DFT results

We ran r2SCAN on a Ga atom (bonded to 5 O; 3.87 Å from the defect) at interstitial H (charge -1; as a hydroxyl; nearest metals Ga at 2.4 Å, Zn at 2.5 Å, Ga at 2.8 Å, In at 2.8 Å and Zn at 3.0 Å) in a-InGaZnO (In:Ga:Zn = 1:4:1) (remark: such values missed their lab check; a learned potential made the glass; metals trap two of the electrons, and in HSE06 such forms are almost never as stable as charge +1) and found that its quadrupole interaction constant C_Q of the ⁷¹Ga nucleus is -7.6 MHz and its η_Q is 0.57.
We ran LAK on r2SCAN geometries on a Ga atom (bonded to 4 O at 1.83 to 1.91 Å) (the higher in coupling of 2 such) in amorphous In-Ga-O with In:Ga = 1:2 (defect-free, quenched sample 3) (remark: such values missed their lab check; a learned potential made the glass) and found that its quadrupole interaction constant C_Q of the ⁷¹Ga nucleus is 24.8 MHz.
We ran HSE06 on r2SCAN geometries on a Ga atom (bonded to 4 O; 3.94 Å from the defect) at interstitial H (charge -1; as H on metal; nearest metals Zn at 1.6 Å, Ga at 1.7 Å, Ga at 3.0 Å, Ga at 3.1 Å and Ga at 3.6 Å) in amorphous Ga-Zn-O with Ga:Zn = 5:1 (remark: such values missed their lab check; a learned potential made the glass; usually not the lowest form at this charge) and found that its quadrupole interaction constant C_Q of the ⁷¹Ga nucleus is 14.0 MHz.
We ran LAK on r2SCAN geometries on a Ga atom (bonded to 5 O; 2.84 Å from the defect) at an O vacancy (charge +2; the missing O was bonded to 3 Ga; nearest metals Ga at 2.0 Å, Ga at 2.0 Å, Ga at 2.3 Å, Ga at 2.8 Å and Ga at 3.0 Å) in amorphous In-Ga-O with In:Ga = 1:5 (remark: such values missed their lab check; a learned potential made the glass) and found that its quadrupole interaction constant C_Q of the ⁷¹Ga nucleus is 27.5 MHz.
We ran r2SCAN on a Ga atom (neighbours O at 1.82, 1.82, 1.85, 2.10 and 2.19 Å; nearest metal Ga at 2.94 Å; 2.52 Å from the defect) at interstitial H (charge +1; as a hydroxyl; nearest metals Ga at 2.5 Å, Ga at 2.5 Å, Ga at 2.6 Å, Ga at 2.8 Å and Ga at 2.8 Å) in amorphous Ga2O3 (remark: such values missed their lab check; a learned potential made the glass) and found that its quadrupole interaction constant C_Q of the ⁷¹Ga nucleus is 29.4 MHz and its η_Q is 0.55.
When a Ga atom (bonded to 4 O at 1.82 to 1.92 Å) (the lower in coupling of 2 such) in amorphous Ga-Zn-O with Ga:Zn = 2:1 (defect-free, quenched sample 7) is calculated with LAK on r2SCAN geometries (remark: such values missed their lab check; a learned potential made the glass), the quadrupole interaction constant C_Q of the ⁷¹Ga nucleus is -14.9 MHz.
When a Ga atom (bonded to 4 O; 3.54 Å from the defect) at an O vacancy holding one H (charge -1; as H on metal; the missing O was bonded to 1 In, 2 Ga and 1 Zn; nearest metals In at 1.6 Å, Ga at 2.0 Å, Ga at 2.1 Å, Zn at 2.7 Å and Ga at 3.5 Å) in a-InGaZnO (In:Ga:Zn = 2:3:1) is calculated with LAK on r2SCAN geometries (remark: such values missed their lab check; a learned potential made the glass; it may ionize in a larger cell; metals trap two of the electrons, and in HSE06 such forms are almost never as stable as charge +1; the sign means little, as η is near 1), the quadrupole interaction constant C_Q of the ⁷¹Ga nucleus is -9.2 MHz.